DFT results

Q: What does r²SCAN+rVV10 give for Sr₃Pu₂O₇ (Cmc2₁)?
A: The bulk modulus is 117 GPa.